crystal; symmetry; system; method; remark; result
NiAs-type molybdenum mononitride; -; +3% biaxial strain in the (0001) plane; PBE; -; "electronic DOS in a window of about ±0.2 eV centered on the Fermi energy 0.505 states/eV per atom; Fermi-surface average of vF 6.409 10⁵ m/s; energy difference ΔE with respect to the unstrained lattice 33.64 meV atom⁻¹; average in-plane normal stress (+ tensile, − compressive) 16.79 GPa"
vanadium dioxide fluoride (VO2F); P4/mmm, no. 123; -; LDA; -; "electronic DOS in a window of about ±0.2 eV centered on the Fermi energy 0.293 states/eV per atom; Fermi-surface average of vF 3.045 10⁵ m/s"
KSbO2S; P4mm; +6.75% shear strain between [001] and [110]; LDA; doubtful; electronic DOS in a window of about ±0.2 eV centered on the Fermi energy 0.318 states/eV per atom
intermetallic PtInGa; F-43m, no. 216; -; r2SCAN; -; "electronic DOS in a window of about ±0.2 eV centered on the Fermi energy 0.366 states/eV per atom; Fermi-surface average of vF 11.34 10⁵ m/s"